r2SCAN meta-GGA run on Cs2Sn2O3 (R-3m, rhombohedral), temperature: 300, carriers: holes, doping: 19 finished: hole mobility μh at 300 K along the second-highest-mobility axis (AMSET) = 47 cm² V⁻¹ s⁻¹, POP share of the total hole scattering rate at 300 K (pure crystal) = 100 %, intrinsic hole–polar-phonon scattering rate at 300 K = 128.5 per ps, hole mobility at p = 10¹⁹ cm⁻³ and 300 K (AMSET) = 90 cm² V⁻¹ s⁻¹, electrical conductivity σ computed with AMSET for 10¹⁹ cm⁻³ hole doping at 300 K = 145 S/cm, dimensionless figure of merit at 300 K, optimized over hole concentration, for an assumed phonon thermal conductivity = 0.09
r2SCAN meta-GGA run on Au2BrCl (Cmm2), temperature: 300, carriers: holes, doping: 19 finished: hole mobility μh at 300 K along the second-highest-mobility axis (AMSET) = 60 cm² V⁻¹ s⁻¹, POP share of the total hole scattering rate at 300 K (pure crystal) = 91 %, hole mobility at p = 10¹⁹ cm⁻³ and 300 K (AMSET) = 55 cm² V⁻¹ s⁻¹, electrical conductivity σ computed with AMSET for 10¹⁹ cm⁻³ hole doping at 300 K = 87 S/cm, hole deformation potential = 2.1 eV, electronic relative permittivity εel provided to AMSET = 5.4
r2SCAN meta-GGA run on rosiaite-type lead metaantimonate, temperature: 300, carriers: holes, doping: 19 finished: hole mobility μh at 300 K along the second-highest-mobility axis (AMSET) = 9 cm² V⁻¹ s⁻¹, POP share of the total hole scattering rate at 300 K (pure crystal) = 97 %, intrinsic hole–polar-phonon scattering rate at 300 K = 200.4 per ps, hole mobility at p = 10¹⁹ cm⁻³ and 300 K (AMSET) = 24 cm² V⁻¹ s⁻¹, electrical conductivity σ computed with AMSET for 10¹⁹ cm⁻³ hole doping at 300 K = 39 S/cm, dimensionless figure of merit at 300 K, optimized over hole concentration, for an assumed phonon thermal conductivity = 0.18
r2SCAN meta-GGA run on LuHI2 (R3m, rhombohedral), temperature: 300, carriers: holes, doping: 19 finished: hole mobility μh at 300 K along the second-highest-mobility axis (AMSET) = 12 cm² V⁻¹ s⁻¹, POP share of the total hole scattering rate at 300 K (pure crystal) = 93 %, hole mobility at p = 10¹⁹ cm⁻³ and 300 K (AMSET) = 19 cm² V⁻¹ s⁻¹, electrical conductivity σ computed with AMSET for 10¹⁹ cm⁻³ hole doping at 300 K = 31 S/cm, hole deformation potential = 1.5 eV, electronic relative permittivity εel provided to AMSET = 5.2